Calculated properties

Fe-Co-Al compound Fe5Co6Al, (001)-oriented slab, ≈12-Å-thick layer, film plane {110} in the underlying cubic frame; DFT-r2SCAN; density of electronic states g(E) within roughly 0.2 eV on either side of the Fermi level: 0.387 states/eV per atom; spin polarization ratio near the Fermi energy: -25.02 %; maximum local spin moment: 3.126 Bohr magnetons
Cd5Zn3Se6Te2 (R3m), neutral vacancy on the selenium sublattice (VSe) (site 6 of 6), 48-atom supercell, referenced to the pure elements; PET-OMat-S+D3(BJ) (machine-learned potential); formation enthalpy: 2.84 eV
manganese tin selenide MnSnSe4 (C2/m); DFT-r2SCAN; density of electronic states g(E) within roughly 0.2 eV on either side of the Fermi level: 0.146 states/eV per atom; spin polarization ratio near the Fermi energy: 35.75 %; maximum local spin moment: 3.420 Bohr magnetons
Co-Ni-Cu compound CoNi2Cu (I-4m2), neutral copper antisite on the nickel site (CuNi) (site 1 of 2), 36-atom supercell, referenced to the pure elements; BEEF-vdW (remark: doubtful: it includes the strain energy of another functional's geometry); formation enthalpy: 0.27 eV
titanium aluminum oxide Ti2AlO5 (Cmcm), (001) surface plane, 14.5 Å thin film; r²SCAN+D3(BJ); surface formation energy: 1.87 J m⁻²
SrCaSe2S2 (Pnc2); SevenNet-l3i5 (machine-learned potential); cell volume per atom: 24.5 A^3/atom
Ag5Al (Cmmm), (010) surface, 12.1 Å film; EAM (force field); surface formation energy: 0.96 J m⁻²
zinc metatitanate (ZnTiO3) (Cmc21); DFT-PBEsol; cell volume per atom: 10.5 A^3/atom
GeSb4S7 (P-3m1), silver at the germanium position (AgGe), 1-in-4 replacement; DFT (LDA) (remark: doubtful: it includes the strain energy of another functional's geometry); substitution energy: 0.60 eV
ZrCoSi (P21/m), As substituting for Si (next to 3 Co and 6 Zr), 1 in 12; DFT-HSE06 (remark: doubtful: the average over energy may be far from the value at the Fermi level itself, and can even change the other way); density of electronic states g(E) within roughly 0.4 eV on either side of the Fermi level: 0.485 states/eV per atom
barium zirconium nitride BaZrN2 (P4/nmm), (100) surface plane, 6.2 Å thin film; DFT-r2SCAN; VBM depth below vacuum: 2.74 eV
Y-Ta-Pt compound Y2TaPt9 (P4/mmm), gadolinium at the yttrium position (GdY), 1-in-4 replacement; SevenNet-l3i5 (machine-learned potential); substitution energy: 0.11 eV
Pt-Pd-Sn compound PtPd8Sn2 (Immm), (001) surface plane, 11.8 Å thin film; DFT (LDA); calculated band gap: 0.00 eV
titanium tantalum germanide Ti2TaGe2 (P4/mbm), neutral vacancy on the titanium sublattice (VTi), calculated in a cell of 30 atoms; DFT-HSE06; density of electronic states g(E) within roughly 0.4 eV on either side of the Fermi level: 0.399 states/eV per atom
Pt-Zn compound PtZn7 (Fm-3m), palladium at the platinum position (PdPt), x_Pd = 12.5%; DFT-r2SCAN (remark: doubtful); density of electronic states g(E) within roughly 0.4 eV on either side of the Fermi level: 0.223 states/eV per atom
La2AlSi (Amm2), (010) surface, 4.5 Å film; DFT (LDA) (remark: doubtful); density of electronic states g(E) within roughly 0.2 eV on either side of the Fermi level: 1.229 states/eV per atom
zinc silicate-II, tungsten at the silicon position (WSi), 1-in-4 replacement; DFT-HSE06; calculated maximum gap around the Fermi energy: 3.604 eV; calculated E_gap (HOMO-LUMO): 0.342 eV; net spin magnetisation per cell: 2 Bohr magnetons; maximum local spin moment: 0.925 Bohr magnetons; vs observed: undoped Zn2SiO4 (willemite, R-3): band gap = 5.4 eV
Ru-Rh compound RuRh4 (R-3m), (10-11) surface plane, 9.2 Å thin film; DFT-HSE06; work function φ: 4.80 eV
yttrium carbide Y3C2 (R-3m), (11-20) surface plane, 7.2 Å thin film; DFT-PBEsol; work function φ: 2.51 eV
Pt2Cu (Cmcm), (001) surface, 5.8 Å film; rMS-RPBEl (remark: doubtful: it includes the strain energy of another functional's geometry); surface formation energy: 2.08 J m⁻²
1T-HfSe2 (P-3m1); rev-vdW-DF2; electron band mass: 0.42 m0
Pd5Au7 (C2/m), (100) surface, 12.8 Å film; DFT-r2SCAN; work function φ: 5.18 eV
Fe-Co-Pt-Ni compound Fe2Co2PtNi (P-3m1); PET-OMat-S (machine-learned potential); elastic tensor component C44: 49.79 GPa; ν (Hill average): 0.343; longitudinal acoustic velocity (polycrystalline average): 4.991 km/s; polycrystalline transverse sound velocity: 2.443 km/s; Debye temperature (elastic): 355.2 K
scandium oxide Sc2O (I41/amd), (001) surface plane, 12.0 Å thin film; DFT-r2SCAN; work function φ: 3.09 eV